wurtzite-phase Al0.67Sc0.33N (0001) layer between two grounded Ti-terminated TiN (111) contacts, 8 cation planes thick, ordered alloy with zigzag chains of the rarer cation, rock-salt TiN strained to fit the film, single domain, with 1/3 N added for each outermost cation at its top interface, polarized toward the top interface, at the interface that the polarization points away from
functional: r2SCAN+rVV10
remark: not checked against measurements; the electrode is strained by up to 5.6%
interfacial Sc–Ti contact density (Sc in the film, Ti in the electrode): 14.5 per nm²
shortest contact distance between film Sc and electrode Ti atoms: 2.69 angstrom
average Sc–Ti contact length (Sc in the film, Ti in the electrode): 3.17 angstrom

a shorted capacitor of wurtzite Ga0.67Sc0.33N (0001) between Ti-ended TiN(111) electrodes, 8 cation planes thick, ordered alloy with zigzag chains of the rarer cation, rock-salt TiN strained to fit the film, single domain, at the interface that the polarization points toward
functional: r2SCAN+rVV10
remark: not checked against measurements; an interface reacted; the film reconstructed here
interfacial Sc–Ti contact density (Sc in the film, Ti in the electrode): 10.6 per nm²
shortest contact distance between film Sc and electrode Ti atoms: 3.00 angstrom
average Sc–Ti contact length (Sc in the film, Ti in the electrode): 3.02 angstrom